Calculated properties

- gallium aluminum phosphide (Ga₂AlP₃) (P3m1, #156), (112̄0) surface, film 7.7 angstroms in thickness: DFT (LDA) conduction band minimum below the vacuum level 4.52 eV
- AlYO3 (P3m1), (11-20) surface, 8.3 Å film: DFT (PBEsol) conduction band minimum below the vacuum level 1.94 eV